Calculated properties

Within optB88-vdW//rev-vdW-DF2, adsorbed MoCl4 on Mo(110) with preadsorbed Si at 10.7 atoms/nm² (1.12 nm² of surface per periodic cell) (remark: the same calculation in rev-vdW-DF2 missed its lab check on clean surfaces; an adsorbed state may be short-lived; it may split as it lands) is found to have an adsorption energy relative to that on the clean surface (positive = destabilized) of 3.39 eV.
the gas-phase reaction MoH4 → MoH3 + H was studied in a collision-limit estimate on ωB97M-V//PBE0-D3(BJ) (remark: not checked against measurements), where its maximum possible log10 k∞ at 200 °C, k∞ in s⁻¹ equals -9.8, its maximum possible log10 k∞ at 300 °C, k∞ in s⁻¹ equals -5.1 and its maximum possible log10 k∞ at 400 °C, k∞ in s⁻¹ equals -1.8.